DFT results

zinc-blende SiGe, (1 1 0)-oriented surface, slab thickness 9.8 Å, H-passivated by revTPSS -> calculated energy gap 1.0 eV; vs experiment: Si0.5Ge0.5 (alloy, amorphous): optical gap 1.43 eV (film, hydrogenated a-Si,Ge:H, about 50 at.% Ge, magnetron sputtered, Tauc plot)
Tl2Ga2SeTe2S (space group Pm) by PET-OMAD-S (machine-learned potential) -> largest normal-mode wavenumber at the simulation cell's Brillouin-zone center 325.7 1/cm
Ga4TeSeS2 (space group P3m1, No. 156), Bi_Te defect, 1 of 4 replaced by PBE+rVV10L (remark: doubtful: the moment doesn't fit the electron count, so bands are partly filled on this k-mesh) -> M_tot per cell 0.554 μ_B, largest local spin magnetic moment μ_spin 0.138 μ_B
Mo2Ga5 (space group P4/mbm, No. 127) by LDA -> calculated energy gap 0.0 eV
2H-MoSe2 (space group P63/mmc), neutral Se vacancy, 24-atom cell by optB88-vdW -> calculated largest gap near EF 0.217 eV, calculated ε(lowest unoccupied) − ε(highest occupied) 0.217 eV; vs experiment: undoped MoSe2 (P63/mmc): band gap 1.06 eV (single crystal, indirect, photocurrent spectroscopy)
RbBS3 (space group P21/c, No. 14) by HSE06@PBE -> calculated energy gap 3.5 eV
tetragonal PbO, Sn_Pb defect, 1 of 16 replaced by rev-vdW-DF2 (remark: doubtful) -> c 5.030 Å
HfTiN2 (space group P-6m2, No. 187), (11-20)-oriented surface, 4.5 Å thin film by PBE -> work function Φ 3.5 eV